Computed values

Crystal	Symmetry	Functional	Elastic shear modulus [GPa]	E-modulus [GPa]
ThB₁₂	Fm3̄m, #225	r2SCAN	221	504
21R-Ba₇Ca₂Mn₅O₂₀	-	r2SCAN+U	61	153
Sr2PtAs2	Cmc21	r2SCAN+rVV10	28	74
ZnHfO3	R-3c	r2SCAN+rVV10	89	234